NiLaO3 (010) (space group Pnma, #62), outermost layer a half layer of O, subsurface Ni / r2SCAN meta-GGA / work function: 5.48 eV
Y5Sn3 (space group P63/mcm), (10-11) surface, ending in Y over Sn / r2SCAN meta-GGA / work function: 3.09 eV
δ-Pd2Al3 (space group P-3m1), (01-11) surface, ending in Al over Pd / r2SCAN meta-GGA / work function: 4.42 eV
TiMg2Y3S8 (0001) (space group R-3m, #166), outermost layer a half layer of Ti, subsurface Mg / r2SCAN meta-GGA / work function: 4.31 eV
PtRhSr (101) (space group Imma, #74), outermost layer a half layer of Rh, subsurface Sr / r2SCAN meta-GGA / work function: 2.34 eV
Co7Al12 (space group P-1), (001) surface, ending in Al over Co / r2SCAN meta-GGA / work function: 4.22 eV
Al4Co5Ge (001) (space group P4/mmm, #123), outermost layer a half layer of Ge, subsurface Co / r2SCAN meta-GGA / work function: 4.65 eV
Zn4Au3AgBa2 (001) (space group P-4m2, #115), outermost layer Ba, subsurface Au / r2SCAN meta-GGA / work function: 1.83 eV